DFT results

PBE gives MoNbTa2C4 (R3m, no. 160) a calculated bandgap of 0.00 eV.

HSE06 gives a 2D form of MoCoS2Se2 (uniaxially strained in-plane by -1.5%, normal to a shortest lattice vector) a calculated bandgap of 0.00 eV.

GW (G₀W₀@PBE) predicts that Al4YBN6 (P3m1, no. 156) (under 12 GPa pressure) has a calculated bandgap of 3.84 eV.

GLLB-SC predicts that silica (C2, no. 5) has a calculated bandgap of 10.17 eV. Experimentally, SiO2 (amorphous, fused silica) has a band gap of 9.0 eV (298 K).

HSEsol predicts that Sn4Ge2Se3Te3 (P3m1, no. 156) (remark: doubtful: the gap is so narrow that the bands may be crossed or inverted) has a calculated bandgap of 0.13 eV.

GW (G₀W₀@LDA) predicts that tausonite (strontium titanate) (uniaxial [111] strain of +2.4%) has a calculated bandgap of 3.36 eV. Measurements on unstrained SrTiO3 (Pm-3m) find a band gap of 3.2 eV (298 K).

r2SCAN gives ordered Hf0.75Zr0.25O2 (P-42m, no. 111) (+0.8% biaxial strain parallel to (001)) a calculated bandgap of 4.81 eV.

PBEsol+U predicts that smithsonite (ZnCO3) (R-3c) (+1% uniaxial strain along [1-100]) has a calculated bandgap of 3.92 eV.